Computed values

At the LDA level, Bi4Te4I3Cl (Cm) shows a conduction-band effective mass of 0.25 m_0.

At the r2SCAN level, La2CoGaSb (P4/mmm) shows a lattice parameter a of 5.282 Å, a lattice parameter c of 4.586 Å, a crystal density of 6.854 g cm⁻³ and an average distance from each atom to its closest neighbor of 2.673 Å.

At the r2SCAN level, MgIn4As4Se (R3m) shows a ΔE_f of -0.57 eV atom⁻¹.

At the optB88-vdW level, GaAsSSe3 (P1) shows a calculated min. direct gap of 0.982 eV.

According to WC, ZnPd2Cu (Fm-3m) has a density of states within about 0.2 eV of the Fermi energy of 0.176 states/eV per atom and an average v_F of 9.458 10⁵ m/s.

At the r2SCAN level, NaMg2AlS4 (I-42m) (+2.4% equibiaxial strain in (100)) (remark: without LO-TO splitting) shows a highest phonon wavenumber at q = 0 (without LO–TO splitting) of 431 1/cm.

At the r2SCAN+rVV10 level, CaNi2PtAl2 (Cmmm) shows a density of states within about 0.4 eV of the Fermi energy of 0.380 states/eV per atom and an E_mix (ref. CaNi3Al2 and CaPt3Al2, both P6/mmm) of -44.66 meV/atom.

At the OFR2 level, PtAg3 (Pm-3m) (at 2 GPa) shows an average volume per atom of 16.0 Å3/atom.

According to HSE06, CaMg2H6 (P4/mmm) has a calculated energy gap of 3.44 eV.

At the PBEsol level, Pb4Zr3O10 (I4/mmm) (constrained to the Ba4Zr3O10 lattice) shows a lowest zone-center optical phonon frequency (negative if imaginary) of -123.6 1/cm.

At the PET-MAD-S 1.6 (machine-learned potential) level, PbHg4Se2Te3 (I-4m2) (remark: without LO-TO splitting) shows a highest phonon wavenumber at q = 0 (without LO–TO splitting) of 147 1/cm.

At the HSE06 level, MgCdIn4O8 (F-43m) shows a calculated energy gap of 3.00 eV.

At the r2SCAN level, Mg2SSe (P-4m2) shows a lattice parameter a of 4.100 Å, a lattice parameter c of 5.787 Å, a crystal density of 2.725 g cm⁻³ and an average distance from each atom to its closest neighbor of 2.488 Å.

At the WC level, AgAuZnCl4 (I-4) (remark: doubtful: it includes the strain energy of another functional's geometry) shows an E_mix (ref. Ag2ZnCl4 and Au2ZnCl4, both I-4) of -20.35 meV/atom.

According to PBEsol, Mg2SrO3 (P-3m1) has a lowest zone-center optical phonon frequency (negative if imaginary) of 133.0 1/cm, a mean clamped-ion dielectric constant of 3.708, a mean coefficient of linear thermal expansion at T = 300 K of 13.57 ppm/K, an α_⊥c(300 K) of 14.13 ppm/K, a c-axis coefficient of thermal expansion (CTE) at 300 K of 12.44 ppm/K and a Grüneisen parameter at 300 K of 1.747.

According to PET-OMat-S (machine-learned potential), HfHgTe2 (P3m1) has an average volume per atom of 36.9 Å3/atom.